Computed values

LAK on r2SCAN geometries run on ZnSe:Cl (F-43m, [Cl] = 1.4×10²¹ cm⁻³, 6.25% of the Se sublattice), periodic array of neutral dopants, at the undoped r2SCAN lattice, no spin-orbit coupling (remark: not checked against measurements) finished: band velocity at the Fermi surface normalized to the undoped band's (corrected for the dopant array's band folding) = 0.97, spectral weight of the band crossing EF after unfolding = 81 %, Cl character of the band at the Fermi surface = 5.0 %, host band weight on the substitution site before doping (at the Fermi surface) = 2.7 %
r2SCAN on HSE06 geometries run on monoclinic ZrO2 (P21/c), Cl on O's site next to La on Zr's site, charge +1, spin 1/2, on the O site with 3 Zr at a mean 2.09 Å, about C1 symmetry, nucleus: Zr with 6 O at 2.03 to 2.32 Å and 1 Cl at 2.49 Å, 2.32 Å from the atom with the most spin (remark: this charge is never the stable one; the isotropic part lacks core polarization; in a test radical the isotropic part was over 25% off the all-electron value) finished: ⁹¹Zr anisotropic hyperfine coupling constant b (A∥ = a + 2b) = -0.39 MHz
r2SCAN ΔSCF on HSE06 geometries run on Al₂O₃/cation-terminated In₀.₅Ga₀.₅As(001), O atom (bonded to 1 Si at 1.57 Å and 1 Al at 1.90 Å with an angle of 151°; bonded to the added Si; 0.4 Å into the amorphous Al2O3 from the interface) at a Ga dangling bond (backed by two As and one O) with Si in place of the Ga (charge +2; 0.9 Å into the In0.5Ga0.5As from the interface) in a stack (remark: atoms' shifts narrowly missed their lab check; one small model of the interface; the alloy is an ordered stand-in; includes a wider rearrangement of the stack; the defect has rebonded away from its first site) finished: O 1s binding energy shift relative to the average inside the defect-free amorphous Al₂O₃ = 0.36 eV
r2SCAN run on amorphous indium-zinc oxide (1:1 In:Zn), 12 O atoms (those within 4 Å of the defect) at an O vacancy (charge +2; the missing O was bonded to 2 In and 2 Zn; nearest metals In at 2.1 Å, In at 2.2 Å, Zn at 2.4 Å, Zn at 2.7 Å and Zn at 3.3 Å) (remark: not checked against measurements; a learned potential made the glass; without the cell's charged background, about 0.2 eV higher per unit of positive charge) finished: initial-state ⟨EB(defect) − EB(no defect)⟩ for the O 1s level of the same atoms = 0.20 eV
rev-vdW-DF2 run on CHCN on Al-terminated NiAl(100) finished: net charge of the adsorbed species by Bader analysis = -1.80 e, work-function difference between the surface with and without the adsorbate, one adsorbate per 1.0 nm² = -0.23 eV, highest adsorbate normal-mode frequency (harmonic approximation) = 3096 cm-1
CCSD(T)//ωB97X-D3(BJ) run on the gas-phase dissociative ionization e⁻ + HfF4(C2H4) → HfF4 + C2H4⁺ + 2 e⁻ (remark: not checked against measurements) finished: thermodynamic threshold (T = 0 K) = 10.79 eV
rev-vdW-DF2 run on CH3Br adsorbed on Sc/Si-terminated ScSi(010) (axes c < a < b) (remark: this method missed its lab check on binding energies) finished: adsorption free energy in the harmonic approximation at 200 °C and 10 Pa = 0.36 eV, adsorption free energy in the harmonic approximation at 300 °C and 10 Pa = 0.57 eV, adsorption free energy in the harmonic approximation at 400 °C and 10 Pa = 0.78 eV
optB88-vdW//rev-vdW-DF2 run on dissociation of adsorbed (CH₃)₂NNH₂ into adsorbed CH₃N(CH₂)NH₂ and H on PF₃-precovered Ru(0001) (2.9 PF₃ per nm²), 1.02 nm² cell (remark: the same calculation in rev-vdW-DF2 missed its lab check on clean surfaces' barriers; any barrier to entering the layer is left out) finished: transition-state energy referenced to the vapour-phase reactant = -1.41 eV